1. alpha-Al2O3, Zn(Al), charge -1, atom: O with 3 Al at 1.81 to 1.92 Å and 1 Zn at 2.19 Å, 2.2 Å from the defect: r²SCAN ΔSCF (remark: such values missed their lab check) O 1s core-level shift relative to the perfect crystal -0.98 eV, O 1s initial-state CLS vs. defect-free bulk -0.91 eV, ΔEB(O 1s) due to final-state effects (vs. the pristine host) -0.07 eV
2. am-HfO2 with a surface OH concentration of 6.7 per nm², surface Hf atom (bonded to 7 O; 2.6 Å below the adsorbate-free surface's top heavy atom) beside intact adsorbed Zr(NMe2)4, surface coverage 0.84 nm⁻²: HSE06 ΔSCF on r²SCAN+rVV10 geometries (remark: its lab check passed, but had no case like this; one small patch, and a learned potential made the glass; at best metastable, as a reacted form is lower; a bond of the surface opens; less sure for a transition metal in a compound) Hf 4f7/2 core-level shift with respect to the substrate line 0.64 eV
3. gas-phase reaction SiMe → Si + Me: ωB97M-V//PBE0-D3(BJ) bond dissociation enthalpy (BDE) at 298 K 299.0 kJ/mol, ΔG_rxn at 298 K and 1 bar 265 kJ/mol, ΔG_rxn at 500 K and 1 bar 241 kJ/mol, ΔG_rxn at 700 K and 1 bar 217 kJ/mol
4. alpha-quartz SiO2 (space group P3221), C on Si's site next to interstitial Cu, charge +2, spin 1/2, about C1 symmetry, nucleus: O with 1 Si at 1.61 Å and 1 Cu at 1.80 Å, 1.8 Å from the atom with the most spin: r²SCAN on HSE06 geometries (remark: in a test radical the isotropic part was over 25% off the all-electron value) isotropic ¹⁷O HFCC -18.1 MHz, b(¹⁷O) in A∥ = a + 2b -26.5 MHz
5. amorphous Si3N4 with 4.3 NH2 and 4.3 NH per nm², reaction N-H* + Hf(NO3)4 → N-Hf(NO3)3* + HNO3, 1.16 nm² cell: r²SCAN+rVV10 (remark: not checked against measurements; its edge-sharing tetrahedra may be unusually reactive; one patch of a glass that a learned potential made; the slab has a lower form) reaction energy from the separated reactants to the adsorbed products -0.85 eV, reaction energy from the separated reactants to the separated products -0.31 eV, desorption energy of the gaseous by-product 0.54 eV
6. second TS in the aqueous Ga-Sb bond-breaking reaction between H3PO4 and the Ga(OH)2(H2O)-SbH2 cluster model of GaSb, 3 further explicit waters, etchant at 1 mol/L, a path on which the metal first binds the new group; at this point: 2 H transfers: B3LYP-D4/C-PCM internuclear distance of the scissile Ga–Sb bond to the leaving group 2.616 Å, unsigned wavenumber of the imaginary mode 846 cm-1
7. Nb(110) whose terrace holds 0.8 F atoms per nm², etch step *NbO + *F → NbOF(g) (the Nb is an adatom, and takes F from the terrace), 1.23 nm² slab cell: RPBE//r²SCAN+rVV10 (remark: not checked against measurements; its electronic state is in doubt; the open-shell product is less sure) reaction energy including product desorption 3.71 eV
8. LuPtAs (space group P63/mmc), r2SCAN structure: r²SCAN + Boltzmann transport with a constant mean free path (remark: not checked against measurements) transverse orbital magnetoresistance Δρ/ρ at Bλ = 100 T nm (averaged over three axes) 0.55 %, transverse orbital magnetoresistance Δρ/ρ at Bλ = 1000 T nm (averaged over three axes) 20 %, ordinary (orbital) longitudinal magnetoresistance averaged over three axes at a field–mean-free-path product of 100 T nm 0.18 %, ordinary (orbital) longitudinal magnetoresistance averaged over three axes at a field–mean-free-path product of 1000 T nm 4.9 %